{"compound": "orthorhombic SrNiGe₂", "space_group": "Cmcm", "system": "geometry optimized at the r²SCAN level, axis convention c < a < b", "method": "r2SCAN+SOC", "Sharvin conductance per unit area through the (001) plane [×10¹⁵ S/m²]": 0.676, "Sharvin conductance per unit area through the (100) plane [×10¹⁵ S/m²]": 0.547, "Sharvin conductance per unit area through the (010) plane [×10¹⁵ S/m²]": 0.368, "Sharvin conductance per unit area through the (110) plane [×10¹⁵ S/m²]": 0.543, "Sharvin conductance per unit area through the (101) plane [×10¹⁵ S/m²]": 0.607, "Sharvin conductance per unit area through the (011) plane [×10¹⁵ S/m²]": 0.664}
{"compound": "Rh2Si-terminated MnP-type RhSi(101) / 4 atomic planes of hcp Ru(0001) / Rh2Si-terminated MnP-type RhSi(101) junction", "system": "listed from the bottom up, matched at 3:12:3 surface cells, strained by up to 2.8%, close-packed rows parallel, the two leads twinned", "method": "r2SCAN", "remark": "an idealized interface", "net Bader charge of the lower RhSi layer normalised by area [e/nm²]": 2.0, "electrons lost per unit area by the Ru (Bader analysis, negative if gained) [e/nm²]": -3.6, "net Bader charge per area σ_Bader of the upper RhSi [e/nm²]": 1.7}
{"compound": "bare W(110) substrate", "system": "ordered monolayer of the phosphonic acid C6H6F9O3P (R-PO(OH)2 → RPO3H* + ½ H2, R = 1H,1H,2H,2H-perfluorohexyl), molecules packed at 3.54 per nm², 1 to a cell", "method": "optB88-vdW on rev-vdW-DF2 geometries", "remark": "this kind of calculation missed its lab check; such changes were mostly too negative; noisy by about 0.05 eV", "coating-induced work function change [eV]": -0.97}
{"compound": "monoclinic indium gallium zinc oxide (InGaZnO₄)", "space_group": "P2/m", "system": "interstitial O adjacent to an Al atom occupying a Ga lattice site, Ga and Zn ordered in rows, charge +2, C1 symmetry, local vibrational mode: the 2nd highest of 5", "method": "r2SCAN", "proportion of the vibrational mode's kinetic energy localised on the aluminum of the defect": 0.36, "fraction of the mode's kinetic energy on an O atom 1.77 Å from the defect's Al (larger fraction of 2 such atoms)": 0.29, "fractional contribution to the mode's kinetic energy from the smaller contributor of 2 oxygen atoms 1.77 Å from the defect's aluminum": 0.25}
{"compound": "α-Al2O3", "space_group": "R-3c", "system": "H on O's site, charge -1, H relaxed off the site, like an interstitial beside a vacancy, no free-carrier scattering, 1e20 defects/cm³", "method": "HSE06 (partly with r2SCAN force constants) + T-matrix and Boltzmann transport", "remark": "the same calculation in r2SCAN missed its lab check on dopants that give free carriers; the defect's scattering is probably a little low", "mode-averaged phonon-defect scattering rate at ν = 2 THz [ns⁻¹]": 1.6, "mode-averaged phonon-defect scattering rate at ν = 3 THz [ns⁻¹]": 13, "mode-averaged phonon-defect scattering rate at ν = 4 THz [ns⁻¹]": 150, "mode-averaged phonon-defect scattering rate at ν = 6 THz [ns⁻¹]": 170, "mode-averaged phonon-defect scattering rate at ν = 8 THz [ns⁻¹]": 160, "mode-averaged phonon-defect scattering rate at ν = 12 THz [ns⁻¹]": 160}
{"compound": "WSi2", "space_group": "I4/mmm", "system": "free-standing 1.78 nm thick (101) film, 18 atomic layers, both faces Si-terminated and cut 0.99 Å above the next W layer, 300 K, current along [010]", "method": "r2SCAN", "remark": "not checked against measurements", "ballistic conductance per unit width [G₀/nm]": 8.81, "ballistic electrical conductance divided by cross-section area [×10¹⁵ S/m²]": 0.383, "per-area ballistic conductance ratio (G/A)/(G/A)_bulk": 2.97, "(σ/τ)/(σ/τ)_bulk at equal constant τ": 1.64}
{"compound": "zb-Al₀.₇₅Sc₀.₂₅N:La with La on 4.17% of cation sites", "system": "no applied stress, one SQS realization with cell contents Al₃₄Sc₁₂La₂N₄₈", "method": "r2SCAN+rVV10", "cell volume normalized per cation site [Å3]": 23.36}
{"compound": "a-Si₃N₄ with 4.3 NH₂/nm² and 4.3 NH/nm²", "system": "reaction [C5H7O2]* + Hf(OtBu)4 → OtBu* + [C5H7O2]Hf(OtBu)3 (Hf(OtBu)4 = tetrakis(tert-butoxo)hafnium) at a full inhibitor layer of acetylacetone (enol) (bound by Hacac + NH2* → C5H7O2* + NH3; 3.4 per nm²), less one molecule per cell,, 1.16 nm² periodic slab, gas held at 10 Pa", "method": "transition-state theory on optB88-vdW//r2SCAN+rVV10", "remark": "not checked against measurements; crowded by its periodic images; from a constrained structure, not a true saddle; its edge-sharing tetrahedra may be unusually reactive; one patch of a glass that a learned potential made; the slab has a lower form; with estimated vibrations", "log10 of the first-order rate constant for reaction of the adsorbed species, in s⁻¹, at 250 °C": -33.5}
{"compound": "beta-Ga2O3", "space_group": "C2/m", "system": "interstitial Zn", "method": "HSE06 + a hydrogenic model with r2SCAN's band mass", "remark": "a lower state may be missing; the host's gap may be too narrow; this method missed its lab check", "(+2/+1) thermodynamic transition level above the valence band edge [eV]": 4.10, "(+2/+1) thermodynamic transition level below the conduction band edge [eV]": 0.12, "(+1/0) thermodynamic transition level above the valence band edge [eV]": 4.19, "(+1/0) thermodynamic transition level below the conduction band edge [eV]": 0.03}
{"compound": "H₂_ads + Br_ads -> HBr_ads + H_ads on t-MoSi₂(112) (Si-terminated)", "method": "rev-vdW-DF2", "remark": "not checked against measurements", "energy of reaction with all species adsorbed separately [eV]": 0.80}
{"compound": "elementary step CH₃C(CH)OH* + * → CH₂C(CH)OH* + H* on Ru(101̄1)", "method": "r2SCAN+rVV10//rev-vdW-DF2", "remark": "not checked against measurements", "energy of reaction with all species adsorbed separately [eV]": -0.50}
{"compound": "Si2N2O on Si(001)", "system": "Si dangling bond (backed by three Si, a centre of the Pb family) with added H near the interface, 0.9 Å into the Si from interface 1", "method": "r2SCAN", "remark": "one site in one model; shallow levels aren't counted; a lower structure may be missing", "thermodynamically stable charge state across the entire band gap of Si [e]": 0.00}
{"compound": "α-quartz silicon(IV) oxide", "system": "Os atom occupying a Si lattice site, global-minimum configuration found for each charge state", "method": "HSE06", "remark": "the supercell may bias an open shell's anisotropy; not checked against measurements", "variation in defect formation energy with Fermi level at the top of the valence band, charge state +1, isotropic volume change of -1.5% [meV]": 18, "variation in defect formation energy with Fermi level at the top of the valence band, charge state +1, isotropic volume change of +1.5% [meV]": -12, "E_form(ε_biax = -2%) − E_form(ε_biax = 0), (001) plane, q = +1, EF = EV [meV]": -29, "E_form(ε_biax = +2%) − E_form(ε_biax = 0), (001) plane, q = +1, EF = EV [meV]": 60, "change in defect formation energy at -1% strain under uniaxial stress along [100] for charge state +1, most favorable orientation, Fermi level at the VBM [meV]": -20, "change in defect formation energy at +1% strain under uniaxial stress along [100] for charge state +1, most favorable orientation, Fermi level at the VBM [meV]": -3}
{"compound": "chlorine-passivated Si(100)-2×1 surface with a single Cl on every dimer atom", "system": "F atom (bonded to Si of the surface; F-surface Si 1.60 Å) of reacted F2 (split into 2 × F (on Si)), surface concentration Γ = 0.85 nm⁻²", "method": "HSE06 ΔSCF on r2SCAN+rVV10 geometries", "remark": "not checked against measurements; other products may be lower", "ΔEB(F 1s) relative to F-bound F in F₂ gas [eV]": -5.72}
{"compound": "4H-carborundum", "system": "Cu atom occupying a Si lattice site, 4H phase, Si h-site, charge q = 0, 3 unpaired spins, isotropic average", "method": "r2SCAN + T-matrix and Boltzmann transport", "remark": "this method missed its lab check; leaves out scattering by the defect's spin or reorientation", "300 K lattice thermal conductivity at a defect density of 1E17 cm-3 [W/(m K)]": 427, "300 K lattice thermal conductivity at a defect density of 1E18 cm-3 [W/(m K)]": 411, "300 K lattice thermal conductivity at a defect density of 1E19 cm-3 [W/(m K)]": 340, "lattice thermal conductivity at room temperature for a defect concentration of 1 × 10²⁰ cm⁻³ [W/(m K)]": 197}
{"compound": "an isolated pair of neutral Fe and Cs atoms", "system": "lowest electronic state found, the interaction energy over the bare nuclei's repulsion", "method": "scalar-relativistic r2SCAN", "remark": "not checked against measurements", "Coulomb screening factor for atoms 0.7 Å apart": 0.0227, "Coulomb screening factor for atoms 0.8 Å apart": 0.0160, "Coulomb screening factor for atoms 0.9 Å apart": 0.0110, "Coulomb screening factor for atoms 1 Å apart": 0.00754, "Coulomb screening factor for atoms 1.1 Å apart": 0.00525, "Coulomb screening factor for atoms 1.2 Å apart": 0.00374}
{"compound": "pristine (101) facet of anatase TiO₂", "system": "reaction Ti* + SiCl4(g) → [1 Si in Ti's place]* + TiCl4(g) at a top Ti atom (originally bonded to 5 O), A = 1.55 nm² per surface cell", "method": "ωB97M-V//r2SCAN+rVV10", "remark": "not checked against measurements", "conversion energy ΔE_conv [eV]": 0.15}
{"compound": "gaseous GeH(OMe)3", "system": "name: trimethoxygermane", "method": "ωB97X-D3(BJ)", "widest O–Ge–O angle [deg]": 112}
{"compound": "a-In–Ga–Zn–O with cation ratio In:Ga:Zn = 1:4:1", "system": "H atom (of a hydroxyl; nearest O at 0.969 and 2.33 Å; its O has Ga at 1.85 Å (which has 4 O), In at 2.22 Å (6 O)) at interstitial H (charge +1; as a hydroxyl; nearest metals Ga at 2.5 Å, In at 2.7 Å, Ga at 2.8 Å, In at 3.1 Å and Ga at 3.2 Å)", "method": "r2SCAN", "remark": "such values missed their lab check, which had only other elements; a learned potential made the glass", "²H NMR quadrupolar coupling parameter C_Q [MHz]": 0.286, "electric field gradient asymmetry parameter": 0.08}
{"compound": "gas-phase protolytic ligand exchange between TiF₄ and (CH₃)₃CNH₂ forming Ti((CH₃)₃CNH)F₃ and HF", "method": "ωB97X-D3(BJ)", "R_Ti–F (reacting bond in reactant 1) [Å]": 1.74, "Mayer bond order in reactant 1 of the Ti–F bond involved in the reaction": 0.98, "first reactant's Hirshfeld charge on titanium [e]": 0.84, "reacting H-N bond distance in reactant 2 [Å]": 1.02, "MBO of the reacting H–N bond in reactant 2": 0.99}
{"compound": "Ru(EtCp)2 adsorbed on Al-terminated RuAl(100) precovered with 4.3 C2H5 per nm²", "system": "lateral cell area: 1.61 nm²", "method": "rev-vdW-DF2", "remark": "this method missed its lab check on clean surfaces", "adsorption energy (negative values indicate binding) [eV]": -0.60, "adsorption energy penalty vs. the clean surface (positive = weaker binding) [eV]": 0.15}
{"compound": "gas-phase dissociation ZrCpF3 → ZrF3 + Cp", "method": "r2SCAN-D4//ωB97X-D3(BJ)", "remark": "not checked against measurements", "bond cleavage energy at 0 K [eV]": 4.01}
{"compound": "F2 adsorbed on Ge(100)-(2×1), with one Cl on each dimer atom", "system": "coverage 0.78 per nm², intact", "method": "r2SCAN+rVV10", "remark": "at best metastable, as a reacted form is lower in r2SCAN+rVV10", "Bader net charge on the adsorbed molecule or its fragments [e]": -0.06, "vacuum-level change caused by the adsorbate [eV]": 0.07}
{"compound": "180° polarization domain wall on (112̄0) in wurtzite-structure Al₀.₆₆₇Gd₀.₃₃₃N", "system": "armchair domain wall, single random-alloy snapshot (240 sites)", "method": "r2SCAN+rVV10", "single-domain lattice parameter a [Å]": 3.362, "monodomain lattice parameter c [Å]": 5.193}
{"compound": "amorphous HfO₂ with 6.7 F/nm²", "system": "reaction Hf* + 4 F* + 2 Hacac(g) → Hf vacancy + HfF2(acac)2(g) + 2 HF(g) at a top Hf atom (originally bonded to 5 F and 1 O), A = 1.19 nm² per surface cell", "method": "r2SCAN+rVV10", "remark": "this method missed its lab check on which materials etch; one patch of a glass that a learned potential made; the surface is metastable, as it has a lower form", "overall ΔE per removed atom [eV]": 3.74}
{"compound": "nitrogen-on-oxygen substitutional defect in amorphous indium-gallium-zinc oxide (In:Ga:Zn molar ratio of 1:1:2)", "system": "charge 0, with N bonded to Zn at 1.97 Å, Zn at 2.04 Å, Ga at 2.06 Å, In at 2.14 Å", "method": "r2SCAN", "remark": "a learned potential made the glass", "Bader charge on that N atom [e]": -1.23}
{"compound": "pseudomorphic Al₀.₂₅Ga₀.₇₅N/GaN(0001)", "system": "Ga atom (bonded to 1 H at 1.83 Å and 4 N at 1.99 to 2.04 Å; bonded to the added H; 6.1 Å into the Al0.25Ga0.75N from the interface at the N face (000-1) of GaN) at interstitial H (charge -1; 5.4 Å into the Al0.25Ga0.75N from the interface at the N face (000-1) of GaN) in a stack", "method": "r2SCAN ΔSCF on HSE06 geometries", "remark": "atoms' shifts narrowly missed their lab check; one small model of the interface; the alloy is an ordered stand-in; includes this model's interface dipole", "Ga 2p XPS chemical shift relative to the average binding energy inside defect-free GaN [eV]": -0.62}
{"compound": "surface decomposition of SiClCH₂CHCH₂* to SiCH₂CHCH₂* + Cl* on the Si termination of NiSi₂(111)", "method": "rev-vdW-DF2", "remark": "this method missed its lab check", "barrier height from the adsorbed reactant to the transition state [eV]": 0.57}
{"compound": "baddeleyite (zirconium(IV) oxide)", "system": "vacancy on the Zr sublattice, charge -3, spin 1/2, about C1 symmetry, nucleus: Zr with 7 O at 2.04 to 2.29 Å, 2.06 Å from the atom with the most spin", "method": "HSE06", "remark": "this charge is never the stable one", "atomic spin population (Voronoi partitioning) [electrons]": -0.015, "integrated s spin density inside the atomic PAW sphere [electrons]": -0.003, "Nd↑ − Nd↓ in the atom's PAW sphere [electrons]": -0.012, "f-orbital spin population in the atom's PAW sphere [electrons]": 0.001}
{"compound": "[ReO₂F₃(H₂O)] in aqueous solution", "system": "distorted octahedral singlet complex", "method": "ωB97M-V/SMD//B3LYP-D4 with no outer waters", "HOMO energy [eV]": -12.415, "LUMO level (possibly a diffuse orbital) [eV]": -1.734, "implicit-solvent free energy of solvation [kJ/mol]": -63.1, "dipole moment [D]": 5.80}
{"compound": "a 5-atom Ru cluster on bare wurtzite ZnO(10-10)", "system": "lowest form found, unreacted with the surface", "method": "PBEsol", "remark": "the same calculation in r2SCAN+rVV10 missed its lab check; rests on an intact structure that is metastable against reacting with the surface", "−E_form per atom of the adsorbed cluster, relative to isolated adatoms (positive = stable) [eV]": 2.67, "binding energy of one atom to the rest of the adsorbed cluster, relative to an isolated adatom (positive if bound) [eV]": 3.89, "ΔE of fission into supported clusters of size 3 and 2 [eV]": 4.11}
{"compound": "germanium and titanium co-doped tetragonal-phase Hf₀.₅Zr₀.₅O₂ (P42/nmc), at 6.25% and 6.25% of cation sites, respectively", "system": "no applied stress, one SQS realization with cell contents Hf₁₄Zr₁₄Ge₂Ti₂O₆₄", "method": "LDA", "remark": "the same calculation in r2SCAN+rVV10 missed its lab check; the tetragonal cell is distorted, and is tetragonal only on average; the cell is held, and may deform if free; functionals disagree widely; the atoms moved further after the cell was relaxed, which leaves some stress", "mean static dielectric constant at fixed strain": 40.7, "smallest eigenvalue of the static εr tensor at zero strain change": 20.5, "intermediate principal static dielectric constant at constant strain": 48.4, "largest principal static relative permittivity ε^S": 53.2}